With r2SCAN shifted to the HSE06 gap, we obtain for the magnesium chromium vanadium sulfide Mg2CrV3S8 [R-3m, #166] a refractive index at 589 nm (E ⊥ c) of 3.29 and a RI at 589 nm (along c) of 2.81.

With r2SCAN shifted to the HSE06 gap, we obtain for Ca3Er2UN6 [C2/m] a n(589 nm, E ⊥ ab) of 2.59, a refractive index n_b at 589 nm of 2.75 and a refractive index for 589 nm light polarised parallel to the a-axis of 2.75.

Calculations on ternary skutterudite Ge3Ir2S3 [R-3, #148] with r2SCAN shifted to the HSE06 gap yield a refractive index at 589 nm (E ⊥ c) of 3.81 and a RI at 589 nm (along c) of 3.83.

Calculations on the calcium vanadium nitride Ca5VN5 [Pbcm, #57] with r2SCAN shifted to the HSE06 gap yield a refractive index for 589 nm light polarised parallel to the a-axis of 2.55, a refractive index n_b at 589 nm of 2.59 and a RI at 589 nm (along c) of 2.55.

Calculations on CuFr2BrCl6 [I4/mmm, #139] with r2SCAN+rVV10 shifted to the HSE06 gap yield a refractive index at 589 nm (E ⊥ c) of 0.88 and a RI at 589 nm (along c) of 2.39.

Calculations on the cesium titanium iodide CsTiI3 [C2/c, #15] with r2SCAN+U+rVV10 shifted to the HSE06 gap yield a refractive index at 589 nm for light polarized at 16° to a of 2.06, a refractive index n_b at 589 nm of 2.07 and a refractive index at 589 nm at 15° to the c axis of 2.11.

Calculations on C13H11N3O5 [P21] with r2SCAN+rVV10 shifted to the HSE06 gap yield a refractive index at 589 nm at 36° to the c axis of 1.55, a refractive index n_b at 589 nm of 1.87 and a refractive index at 589 nm for light polarized at 52° to a of 2.02.

With r2SCAN shifted to the HSE06 gap, we obtain for AlKPH [P6_3mc, #186] a refractive index at 589 nm (E ⊥ c) of 2.43 and a RI at 589 nm (along c) of 2.14.

With r2SCAN+U+rVV10 shifted to the HSE06 gap, we obtain for C14H28CoNa2O20 [P-1, #2] a refractive index at 589 nm for light polarized at 46° to a of 1.56, a n (λ = 589 nm, E at 36° to b) of 1.80 and a refractive index at 589 nm at 37° to the c axis of 1.82.

Calculations on the potassium actinium uranium sulfide K3Ac3US8 [R-3m, #166] with r2SCAN+rVV10 shifted to the HSE06 gap yield a refractive index at 589 nm (E ⊥ c) of 2.08 and a RI at 589 nm (along c) of 1.94.

Calculations on CaLaON [P4/mmm] with r2SCAN shifted to the HSE06 gap yield a refractive index at 589 nm (E ⊥ c) of 2.57 and a RI at 589 nm (along c) of 2.23.

Calculations on Y4N2Te3 [C2/m, #12] with r2SCAN+rVV10 shifted to the HSE06 gap yield a refractive index n_b at 589 nm of 2.48, a refractive index at 589 nm at 36° to the c axis of 2.92 and a refractive index at 589 nm for light polarized at 21° to a of 3.27.